First-principles data

1. SrMgCu2Si2 [P-3m1], neutral Cu-on-Mg antisite, 24-atom cell: r²SCAN+SOC electronic density of states near the Fermi level (within about 0.4 eV) 0.392 states/eV per atom
2. Hf4GeC2S [#187]: r²SCAN electronic density of states near the Fermi level (within about 0.4 eV) 0.288 states/eV per atom
3. Zr2PtNi [Pmn21]: LAK electronic density of states near the Fermi level (within about 0.4 eV) 0.741 states/eV per atom
4. MoRh6Ga [P4/mmm]: HSE electronic density of states near the Fermi level (within about 0.4 eV) 0.435 states/eV per atom, G_VRH 149.8 GPa, E_Hill 380.7 GPa, elastic stiffness c11 497.7 GPa, elastic stiffness c12 121.0 GPa, elastic stiffness c13 202.8 GPa
5. AlCoNb [#107], substitutional W impurity at the Nb site (WNb), 1-in-9 replacement: GGA-PBEsol electronic density of states near the Fermi level (within about 0.4 eV) 0.807 states/eV per atom, spin polarization around the Fermi energy -0.34 %, total spin moment per cell 0.240 μB, highest spin magnetic moment among all atomic sites 0.030 μB
6. PdHf2Si2 [#127]: SG4 electronic density of states near the Fermi level (within about 0.4 eV) 0.343 states/eV per atom
7. TiInTl2Cl6 [#148]: vdW-DF electronic density of states near the Fermi level (within about 0.4 eV) 0.414 states/eV per atom, spin polarization around the Fermi energy 99.60 %, highest spin magnetic moment among all atomic sites 0.938 μB
8. NbW2Mo5 [I4/mmm]: GGA-PBEsol electronic density of states near the Fermi level (within about 0.4 eV) 0.494 states/eV per atom
9. TbC3O6H3 [#160], substitutional N impurity at the O site (NO) (3-fold site), 16.7% N-doped: GGA-PBEsol electronic density of states near the Fermi level (within about 0.4 eV) 0.612 states/eV per atom, spin polarization around the Fermi energy -85.47 %, total spin moment per cell 6.587 μB, highest spin magnetic moment among all atomic sites 6.084 μB
10. Ir3B2 [#43], neutral He interstitial defect (He_i), cell size N_atoms = 30: r²SCAN electronic density of states near the Fermi level (within about 0.4 eV) 0.502 states/eV per atom
11. Ga6ZnMg [#123], substitutional Sn impurity at the Ga site (SnGa) (next to 8 Ga, 2 Mg and 2 Zn), 1-in-24 replacement: r²SCAN+rVV10 electronic density of states near the Fermi level (within about 0.4 eV) 0.328 states/eV per atom
12. Ti3KO6 [#11]: r²SCAN electronic density of states near the Fermi level (within about 0.4 eV) 0.351 states/eV per atom, spin polarization around the Fermi energy 56.58 %, highest spin magnetic moment among all atomic sites 0.381 μB
13. BiPdTe [#198]: r²SCAN electronic density of states near the Fermi level (within about 0.4 eV) 0.424 states/eV per atom
14. AgAu3 [#65], substitutional Li impurity at the Ag site (LiAg), 1-in-8 replacement: HSE electronic density of states near the Fermi level (within about 0.4 eV) 0.229 states/eV per atom
15. Rh2Sb [#62]: HSE electronic density of states near the Fermi level (within about 0.4 eV) 0.484 states/eV per atom
16. La3NPBi [P21/m], neutral La vacancy (5-fold site), 24-atom cell: OFR2 electronic density of states near the Fermi level (within about 0.4 eV) 0.569 states/eV per atom
17. Al2Ti3Hf [#164]: r²SCAN electronic density of states near the Fermi level (within about 0.4 eV) 0.923 states/eV per atom
18. Ge2Si5C [#156]: SCAN electronic density of states near the Fermi level (within about 0.4 eV) 0.063 states/eV per atom
19. W31Li [#225]: r²SCAN electronic density of states near the Fermi level (within about 0.4 eV) 0.399 states/eV per atom
20. Pt4Y2Ge3Si [#115], neutral vacancy on the Ge sublattice (VGe) (4-fold site), cell size N_atoms = 30: r²SCAN electronic density of states near the Fermi level (within about 0.4 eV) 0.462 states/eV per atom
21. NiTi3 [#44], substitutional Co impurity at the Ni site (CoNi), 1-in-9 replacement: r²SCAN+SOC electronic density of states near the Fermi level (within about 0.4 eV) 1.095 states/eV per atom
22. Ir4Ta3ZrSi4 [#6], neutral vacancy on the Ta sublattice (VTa) (next to 6 Ir, 5 Si, 2 Ta and 2 Zr), cell size N_atoms = 24: vdW-DF-cx electronic density of states near the Fermi level (within about 0.4 eV) 0.514 states/eV per atom
23. trinickel boride [#1], substitutional Cu impurity at the Ni site (CuNi) (next to 3 B and 10 Ni), 1-in-24 replacement: GGA-PBEsol electronic density of states near the Fermi level (within about 0.4 eV) 0.833 states/eV per atom
24. SnIrRuTi [#119], substitutional Zn impurity at the Sn site (ZnSn), 1-in-8 replacement: vdW-DF2 electronic density of states near the Fermi level (within about 0.4 eV) 0.399 states/eV per atom
25. Ge4C [R-3m], As substituting for Ge (site 3 of 4), 1 in 24: r²SCAN electronic density of states near the Fermi level (within about 0.4 eV) 0.145 states/eV per atom
26. L12 Ru3Nb, substitutional Sc impurity at the Nb site (ScNb), 1-in-8 replacement: GGA-PBEsol electronic density of states near the Fermi level (within about 0.4 eV) 1.148 states/eV per atom
27. Zr2Ti4NbN7 [R-3m]: r²SCAN+D3(BJ)-ATM electronic density of states near the Fermi level (within about 0.4 eV) 0.391 states/eV per atom
28. barium bismuthate [#2], substitutional Se impurity at the Bi site (SeBi) (site 2 of 2), 1-in-6 replacement: DFT-LDA electronic density of states near the Fermi level (within about 0.4 eV) 0.107 states/eV per atom
29. CuAgSrGe2 [#119]: OFR2 electronic density of states near the Fermi level (within about 0.4 eV) 0.336 states/eV per atom
30. TiAl2 [I41/amd], Ni substituting for Ti, 1 in 8: HSEsol electronic density of states near the Fermi level (within about 0.4 eV) 0.315 states/eV per atom
31. PdMnNb2 [#123], substitutional Co impurity at the Pd site (CoPd), 1-in-8 replacement: r²SCAN electronic density of states near the Fermi level (within about 0.4 eV) 0.733 states/eV per atom
32. Fe9AlSi6 [#1], middle one of the dopant pairs: GGA-PBEsol electronic density of states near the Fermi level (within about 0.4 eV) 0.792 states/eV per atom, spin polarization around the Fermi energy -25.77 %, highest spin magnetic moment among all atomic sites 1.749 μB